monoclinic HfO2 (space group P21/c), defect pair of Sn at the Hf position and the N interstitial, q = +1, point group C1 by PBEsol at r2SCAN's lattice → defect bond length d_N-O (shortest) 1.441 Å